Computed values

r2SCAN+SOC run on SrAu2P4 in Fddd, p-type carriers (remark: The undoped crystal's own electrons and holes change the coefficient by 10 μV/K or more up to 10¹⁸ per cm³ at 300 K, up to 10¹⁹ at 600 K and up to 10²⁰ at 900 K, and the second set's often at heavier doping and lower temperature too. Those values hang on the gap, and on giving electrons and holes the same relaxation time. r2SCAN usually makes a gap too narrow. HSE06 gives these bands a gap of 0.45 eV) finished: Seebeck coefficient at 300 K (doping 1e+18 per cm³) = 396 μV/K, Seebeck coefficient at 300 K (doping 1e+19 per cm³) = 318 μV/K, Seebeck coefficient at 300 K (doping 1e+20 per cm³) = 126 μV/K, Seebeck coefficient at 300 K (doping 1e+21 per cm³) = 17 μV/K
HSE06+SOC run on BaAg2SiTe2Se2 in C2 finished: undoped Seebeck coefficient (600 K) = 81 μV/K, undoped Seebeck coefficient (900 K) = 62 μV/K
HSE06+SOC run on Pb6Se5 in C2/m finished: undoped Seebeck coefficient (300 K) = -15 μV/K, undoped Seebeck coefficient (600 K) = -15 μV/K, undoped Seebeck coefficient (900 K) = -10 μV/K
r²SCAN run on RbErO2 in R-3m, 600 K finished: frequency below which heat is carried (50%) = 83 cm-1, frequency below which heat is carried (90%) = 164 cm-1
r²SCAN run on BaAg6O4 in Pnna finished: rms displacement at 298 K (O, a) = 0.150 Å, rms displacement at 298 K (O, b) = 0.141 Å, rms displacement at 298 K (O, c) = 0.141 Å
r²SCAN run on Sr2PrSbO6 in P21/c finished: formation energy = -2.82 eV per atom
HSE06+SOC run on WSeS in P-6m2 finished: undoped carriers of each sign (600 K) = 5.4e+15 per cm³, undoped carriers of each sign (900 K) = 2.2e+17 per cm³
r2SCAN+SOC run on GaSbO4 in Cmmm, holes finished: Seebeck coefficient at 900 K (doping 1e+18 per cm³) = 699 μV/K, Seebeck coefficient at 900 K (doping 1e+19 per cm³) = 501 μV/K, Seebeck coefficient at 900 K (doping 1e+20 per cm³) = 306 μV/K, Seebeck coefficient at 900 K (doping 1e+21 per cm³) = 139 μV/K
HSE06+SOC run on BeCdGe2P4 in I-4, electrons finished: highest power factor over relaxation time (300 K) = 16 ×10¹⁰ W/(m K² s), highest power factor over relaxation time (600 K) = 57 ×10¹⁰ W/(m K² s), highest power factor over relaxation time (900 K) = 100 ×10¹⁰ W/(m K² s)
r²SCAN run on NiC2N4H2 in Pnnm finished: highest phonon frequency = 3471 cm-1, highest longitudinal phonon frequency at gamma = 3471 cm-1, mean phonon frequency = 848 cm-1, Debye temperature of the mean phonon frequency = 1626 K, widest phonon gap = 1151 cm-1, zero point energy = 157.7 meV/atom
r²SCAN run on YNbO4 in I41/amd finished: highest phonon frequency = 911 cm-1, mean phonon frequency = 351 cm-1, Debye temperature of the mean phonon frequency = 673 K, widest phonon gap = 264 cm-1, zero point energy = 65.2 meV/atom, isochoric specific heat at 298 K = 0.470 J/(g K)
r2SCAN+rVV10 and r2SCAN run on ZnInAlTe3Se in P1 (remark: signs depend on the cell's orientation) finished: piezoelectric stress coefficient (e11) = -0.01 C/m², piezoelectric stress coefficient (e12) = 0.00 C/m², piezoelectric stress coefficient (e13) = 0.01 C/m², piezoelectric stress coefficient (e14) = -0.11 C/m², piezoelectric stress coefficient (e15) = 0.04 C/m², piezoelectric stress coefficient (e16) = -0.01 C/m²
HSE run on alpha-TeO2 in P41212, Te 3d5/2 level finished: binding energy from the valence band top = 570.96 eV
r²SCAN run on CuRhSiS4 in Imma finished: rms displacement at 298 K (Cu, a) = 0.086 Å, rms displacement at 298 K (Cu, b) = 0.097 Å, rms displacement at 298 K (Cu, c) = 0.091 Å, rms displacement at 298 K (Rh, a) = 0.058 Å, rms displacement at 298 K (Rh, b) = 0.057 Å, rms displacement at 298 K (Rh, c) = 0.056 Å
HSE run on zinc blende ZnS, Zn 2p3/2 level finished: binding energy from the valence band top = 1017.89 eV
r2SCAN+SOC run on Cu2HgGeTeS3 in Cm, p-type carriers (remark: The undoped crystal's own electrons and holes change the coefficient by 10 μV/K or more up to 10¹⁸ per cm³ at 300 K, up to 10¹⁹ at 600 K and up to 10²⁰ at 900 K, and the second set's often at heavier doping and lower temperature too. Those values, of which some even have their sign reversed, hang on the gap, and on giving electrons and holes the same relaxation time. r2SCAN usually makes a gap too narrow. HSE06 gives these bands a gap of 0.80 eV) finished: highest power factor over relaxation time (300 K) = 18 ×10¹⁰ W/(m K² s), highest power factor over relaxation time (600 K) = 44 ×10¹⁰ W/(m K² s), highest power factor over relaxation time (900 K) = 65 ×10¹⁰ W/(m K² s)